Simulation summary

TiCoCuAl [F-43m], Zn substituting for Cu, 1 in 8 / DFT (LDA) / electronic density of states near the Fermi level (within about 0.4 eV) 0.739 states/eV per atom
titanium platinum silicide Ti3Pt2Si3 [#63], niobium replacing titanium (15-fold site), 1 in every 18 substituted / DFT-HSE06 / electronic density of states near the Fermi level (within about 0.4 eV) 0.394 states/eV per atom
nickel cobalt sulfide NiCo2S4 [#141], indium replacing nickel, 1 in every 4 substituted / DFT-r2SCAN / electronic density of states near the Fermi level (within about 0.4 eV) 0.499 states/eV per atom
Zr2CuAl5 [Pbam], Hf substituting for Zr, 1 in 8 / MS-PBEl / electronic density of states near the Fermi level (within about 0.4 eV) 0.265 states/eV per atom
hafnium titanium nitride Hf6TiN7 [#139], zirconium replacing hafnium (site 1 of 3), doped with 16.7% zirconium / r2SCAN+D3(BJ)-ATM / electronic density of states near the Fermi level (within about 0.4 eV) 0.326 states/eV per atom
intermetallic Fe7Co5Ni2 [#123] / DFT-HSE06 / electronic density of states near the Fermi level (within about 0.4 eV) 0.170 states/eV per atom / spin polarization ratio near the Fermi energy 32.78 % / highest spin magnetic moment among all atomic sites 3.371 μB
TaCs2Br4I2 [#139] / MS2 / electronic density of states near the Fermi level (within about 0.4 eV) 0.799 states/eV per atom
tantalum germanide TaGe2 [#153], silicon replacing germanium, 1 in every 18 substituted / DFT-r2SCAN / electronic density of states near the Fermi level (within about 0.4 eV) 0.300 states/eV per atom
Y3GaO [Cmcm] / WC / electronic density of states near the Fermi level (within about 0.4 eV) 0.750 states/eV per atom
Ga2La6NO [#225], neutral lanthanum vacancy, 30 atoms per supercell / DFT-PBEsol / electronic density of states near the Fermi level (within about 0.4 eV) 0.659 states/eV per atom
lutetium iron boride LuFe4B [#191] / r2SCAN+rVV10 / electronic density of states near the Fermi level (within about 0.4 eV) 0.479 states/eV per atom / spin polarization ratio near the Fermi energy -29.50 % / highest spin magnetic moment among all atomic sites 2.766 μB
intermetallic LaIrAl3 [#107], zirconium replacing lanthanum, 1 in every 5 substituted / HISS / electronic density of states near the Fermi level (within about 0.4 eV) 0.427 states/eV per atom